Simulation summary

crystal	functional	remark	nearest-neighbour distance to Ge at the preferred adsorption site [Å]	vertical adatom height in the most favourable adsorption site, referenced to the clean surface's outermost atom [Å]	Bader charge at the lowest-energy site [e]	magnitude of the adatom's Hirshfeld magnetic moment (spin only) at the lowest-energy site [Bohr magnetons]
isolated Pd adatom on H-terminated Ge(100)-(2×1) (one H per dimer atom)	r²SCAN+rVV10	the adatom is metastable, as it's lower once it enters or rearranges the surface	2.41	-2.06	-0.21	0.00